The Al–H complex (Al_Hf–H_i) in monoclinic HfO2 (charge -1, spin 1/2, about C1 symmetry, nucleus: O with 4 Hf at 2.12 to 2.28 Å, 2.16 Å from the atom with the most spin) was studied in HSE06 (remark: this charge is never the stable one; the sign means little, as η is near 1), where its ¹⁷O quadrupolar coupling constant CQ equals -0.43 MHz and its electric field gradient asymmetry parameter equals 0.99.
An Al self-interstitial (Al_i) in α-Al2O3 (charge 0, spin 1/2, about C3 symmetry, nucleus: O with 3 Al at 1.75 to 1.80 Å, 2.94 Å from the atom with the most spin, mean of 3 alike) was studied in DD-PBE0 on HSE06 geometries (remark: the state is in doubt; the sign means little, as η is near 1), where its ¹⁷O quadrupolar coupling constant CQ equals -3.48 MHz.
The Al–H complex (Al_Si–H_i) in α-quartz SiO2 (charge +1, spin 1/2, about C1 symmetry, nucleus: O with 1 Si at 1.67 Å and 1 Al at 1.76 Å, with the most spin) was studied in r2SCAN on HSE06 geometries (remark: HSE06, which gave the structure, may spread the hole too far), where its ¹⁷O quadrupolar coupling constant CQ equals -5.86 MHz and its spin-up minus spin-down electron count in the atom's Voronoi cell equals 0.436 electrons.
A substitutional Cu impurity at the Ga site (CuGa) in beta-Ga2O3 (charge 0, spin 1, on the Ga site with 6 O at a mean 2.00 Å, about Cs symmetry, nucleus: O with 3 Ga at 1.87 to 2.07 Å and 1 Cu at 2.05 Å, 2.05 Å from the atom with the most spin, mean of 2 alike) was studied in r2SCAN on HSE06 geometries, where its ¹⁷O quadrupolar coupling constant CQ equals -2.28 MHz and its spin-up minus spin-down electron count in the atom's Voronoi cell equals 0.128 electrons.
Within r2SCAN on HSE06 geometries, the O–O complex (O_i–O_i) in monoclinic HfZrO4 (space group Pc) (polar orthorhombic phase, Hf and Zr in alternate (001) planes, charge +1, spin 1/2, about C1 symmetry, nucleus: O with 1 O at 1.43 Å, 2 Hf at 2.08 to 2.15 Å and 1 Zr at 2.74 Å, part of the defect, 3.2 Å from the atom with the most spin) (remark: this charge is never the stable one) is found to have a ¹⁷O quadrupolar coupling constant CQ of -16.9 MHz and a spin-up minus spin-down electron count in the atom's Voronoi cell of 0.055 electrons.
Within r2SCAN on HSE06 geometries, a substitutional Ni impurity at the Zn site (NiZn) in wurtzite ZnO (space group P63mc) (charge +1, spin 3/2, about C3v symmetry, nucleus: O with 4 Zn at 1.96 to 1.98 Å, 4.94 Å from the atom with the most spin, mean of 3 alike) is found to have a ¹⁷O quadrupolar coupling constant CQ of -0.35 MHz and a spin-up minus spin-down electron count in the atom's Voronoi cell of 0.006 electrons.
A Zn antisite on the Ga site (ZnGa) in monoclinic InGaZnO4 (space group P2/m) (Ga and Zn ordered in rows, charge +1, spin 1, about Cs symmetry, nucleus: O with 2 Ga at 1.91 to 2.15 Å and 2 Zn at 1.97 to 2.01 Å, 2.61 Å from the atom with the most spin, mean of 2 alike) was studied in DD-PBE0 on HSE06 geometries (remark: the sign means little, as η is near 1), where its ¹⁷O quadrupolar coupling constant CQ equals -2.67 MHz.
A substitutional Ge impurity at the Zr site (GeZr) in monoclinic ZrO2 (charge -1, spin 1/2, about C1 symmetry, nucleus: O with 3 Zr at 2.10 to 2.20 Å, 2.47 Å from the atom with the most spin) was studied in r2SCAN on HSE06 geometries (remark: this charge is never the stable one), where its ¹⁷O quadrupolar coupling constant CQ equals -0.86 MHz and its spin-up minus spin-down electron count in the atom's Voronoi cell equals 0.057 electrons.